Computed values

HSE06+SOC gives hexagonal LaPdAs [P63/mmc] an equilibrium electron-hole pair density of the undoped crystal at 300 K of 1.4e+20 cm⁻³, an equilibrium electron-hole pair density of the undoped crystal at 600 K of 1.8e+20 cm⁻³ and an equilibrium electron-hole pair density of the undoped crystal at 900 K of 2.5e+20 cm⁻³.
r2SCAN+SOC gives monoclinic Ba2GaGeN [P21/m] (remark: The undoped crystal's own electrons and holes change the coefficient by 10 μV/K or more up to 10¹⁹ per cm³ at 300 K, up to 10²⁰ at 600 K and up to 10²⁰ at 900 K, and the second set's often at heavier doping and lower temperature too. Those values hang on the gap, and on giving electrons and holes the same relaxation time. r2SCAN usually makes a gap too narrow. HSE06 gives these bands a gap of 0.37 eV) an equilibrium electron-hole pair density of the undoped crystal at 300 K of 2.6e+18 cm⁻³, an equilibrium electron-hole pair density of the undoped crystal at 600 K of 2.1e+19 cm⁻³ and an equilibrium electron-hole pair density of the undoped crystal at 900 K of 5.5e+19 cm⁻³.
r2SCAN+SOC gives ZnAlON [Pmc21] an equilibrium electron-hole pair density of the undoped crystal at 900 K of 4e+15 cm⁻³.
r2SCAN+SOC predicts that monoclinic YP7 [P21/c] (remark: The undoped crystal's own electrons and holes change the coefficient by 10 μV/K or more up to 10¹⁸ per cm³ at 600 K and up to 10¹⁹ at 900 K, and the second set's often at heavier doping and lower temperature too. Those values, of which some even have their sign reversed, hang on the gap, and on giving electrons and holes the same relaxation time. r2SCAN usually makes a gap too narrow. HSE06 gives these bands a gap of 1.14 eV) has an equilibrium electron-hole pair density of the undoped crystal at 600 K of 1.3e+17 cm⁻³ and an equilibrium electron-hole pair density of the undoped crystal at 900 K of 2.8e+18 cm⁻³.
r2SCAN+SOC gives tetragonal Cd2SnGeP4 [I-4] (remark: The undoped crystal's own electrons and holes change the coefficient by 10 μV/K or more up to 10¹⁸ per cm³ at 900 K, and the second set's often at heavier doping and lower temperature too. Those values hang on the gap, and on giving electrons and holes the same relaxation time. r2SCAN usually makes a gap too narrow. HSE06 gives these bands a gap of 1.44 eV) an equilibrium electron-hole pair density of the undoped crystal at 600 K of 5.9e+14 cm⁻³ and an equilibrium electron-hole pair density of the undoped crystal at 900 K of 3.8e+16 cm⁻³.
r2SCAN+SOC predicts that Ga5P3Se3 [Pmm2] (remark: The undoped crystal's own electrons and holes change the coefficient by 10 μV/K or more up to 10¹⁸ per cm³ at 900 K, and the second set's often at heavier doping and lower temperature too. Those values hang on the gap, and on giving electrons and holes the same relaxation time. r2SCAN usually makes a gap too narrow. HSE06 gives these bands a gap of 1.58 eV) has an equilibrium electron-hole pair density of the undoped crystal at 600 K of 1.2e+15 cm⁻³ and an equilibrium electron-hole pair density of the undoped crystal at 900 K of 7.8e+16 cm⁻³.
HSE06+SOC gives hexagonal YAuGe [P63mc] an equilibrium electron-hole pair density of the undoped crystal at 300 K of 1.4e+20 cm⁻³, an equilibrium electron-hole pair density of the undoped crystal at 600 K of 1.8e+20 cm⁻³ and an equilibrium electron-hole pair density of the undoped crystal at 900 K of 2.4e+20 cm⁻³.
HSE06+SOC gives Ir4Si5 [P21/m] an equilibrium electron-hole pair density of the undoped crystal at 300 K of 5.5e+21 cm⁻³, an equilibrium electron-hole pair density of the undoped crystal at 600 K of 5.5e+21 cm⁻³ and an equilibrium electron-hole pair density of the undoped crystal at 900 K of 5.5e+21 cm⁻³.